DFT results

ωB97M-V/C-PCM//B3LYP-D4 run on Cl⁻-induced Mo–O bond scission in the MoO3 model cluster MoO2(OH)-OMoO2OH in water, 3 further explicit waters, etchant at 1 mol/L, an alternative to the lowest path found, a path on which the metal first binds the new group (remark: this method missed its lab check; the metal has fewer neighbors than in many solids, so may react far more easily than its film; the metal may hold too few waters; ωB97M-V's barriers on metals are below measured ones; forms with a further bridge, which can be much lower, were left out) finished: Gibbs energy barrier at 25 °C (largest rise from the reactants or any minimum reached first) = 61.5 kJ/mol
ωB97M-V/SMD//B3LYP-D4 run on wet-etch step in which HF in water breaks the Zr-O bond of the ZrO2 cluster model Zr(OH)3-OZr(OH)3, 4 further explicit waters, etchant at 1 mol/L, a path on which the metal first binds the new group (remark: this method missed its lab check; the metal has fewer neighbors than in many solids, so may react far more easily than its film; the metal may hold too few waters; ωB97M-V's barriers on metals are below measured ones; forms with a further bridge, which can be much lower, were left out) finished: Gibbs energy barrier at 25 °C (largest rise from the reactants or any minimum reached first) = 55.9 kJ/mol, log10 of the Eyring rate per bond in s⁻¹ (25 °C, 1 mol/L of etchant) = 3.0
ωB97M-V/SMD//B3LYP-D4 run on NH3-induced Ti–N bond rupture in the oxidized titanium nitride surface model Ti(OH)3-NHTi(OH)3 under aqueous conditions, 3 further explicit waters, etchant at 1 mol/L, a path on which the metal first binds the new group (remark: this method missed its lab check; the metal has fewer neighbors than in many solids, so may react far more easily than its film; the metal may hold too few waters; ωB97M-V's barriers on metals are below measured ones; forms with a further bridge, which can be much lower, were left out) finished: Gibbs energy barrier at 25 °C (largest rise from the reactants or any minimum reached first) = 24.8 kJ/mol, log10 of the Eyring rate per bond in s⁻¹ (25 °C, 1 mol/L of etchant) = 8.4
ωB97M-V/SMD//B3LYP-D4 run on hydrolytic Si–N scission mediated by aqueous H3PO4 in a Si(OH)3-NHSiF3 cluster representing silicon nitride, 3 further explicit waters, etchant at 1 mol/L, associative path (remark: this method missed its lab check; ωB97M-V's Si-N barriers are far below those from measured etch rates) finished: Gibbs energy barrier at 25 °C (largest rise from the reactants or any minimum reached first) = 76.1 kJ/mol, log10 of the Eyring rate per bond in s⁻¹ (25 °C, 1 mol/L of etchant) = -0.5, log10 of the second-order Eyring rate constant per bond in L mol⁻¹ s⁻¹ (25 °C, dilute limit) = -0.5
LC-ωPBE-D3(BJ)/SMD//B3LYP-D4 run on the aqueous oxidation of the In-As bond of In(OH)2(H2O)-AsH2 (a cluster model of InAs) by Br2, 3 further explicit waters, etchant at 1 mol/L, multistep oxidation (remark: this method missed its lab check; rough, as its top isn't a saddle; the metal has fewer neighbors than in many solids, so may react far more easily than its film; the metal may hold too few waters; ωB97M-V's barriers on metals are below measured ones) finished: Gibbs energy barrier at 25 °C (largest rise from the reactants or any minimum reached first) = 2.3 kJ/mol, log10 of the Eyring rate per bond in s⁻¹ (25 °C, 1 mol/L of etchant) = 12.4
r2SCAN-D4/SMD//B3LYP-D4 run on oxidation of Si(OH)3–Ge(SiH3)3 (SiGe model cluster) at the Si–Ge bond by CH3COOOH(aq), 3 further explicit waters, etchant at 1 mol/L, multistep oxidation (remark: this method missed its lab check; ωB97M-V's barriers for Ge and SiGe are far above those from measured etch rates) finished: Gibbs energy barrier at 25 °C (largest rise from the reactants or any minimum reached first) = 59.2 kJ/mol, log10 of the Eyring rate per bond in s⁻¹ (25 °C, 1 mol/L of etchant) = 2.4
ωB97M-V/SMD//B3LYP-D4 run on the aqueous oxidation of the Ge-Ge bond of GeH(GeH3)(OH)-GeH3 (a cluster model of germanium) by H2O2 with HF, 3 further explicit waters, etchant at 1 mol/L, its parts already together, multistep oxidation (remark: this method missed its lab check; ωB97M-V's barriers for Ge and SiGe are far above those from measured etch rates) finished: Gibbs energy barrier at 25 °C (largest rise from the reactants or any minimum reached first) = 134.8 kJ/mol, log10 of the Eyring rate per bond in s⁻¹ (25 °C, 1 mol/L of preassociated etchant) = -10.8
PBE0-D3(BJ)/SMD//B3LYP-D4 run on Si(NH2)(OH)2-NHSiH3 + HO2⁻ (O-O intact) in aqueous solution, Si-N bond cleavage (silicon nitride cluster model), 3 further explicit waters, etchant at 1 mol/L, associative path (remark: this method missed its lab check; a deeper minimum may come first, from which it would be higher; ωB97M-V's Si-N barriers are far below those from measured etch rates) finished: Gibbs energy barrier at 25 °C (largest rise from the reactants or any minimum reached first) = 41.3 kJ/mol, log10 of the Eyring rate per bond in s⁻¹ (25 °C, 1 mol/L of etchant) = 5.6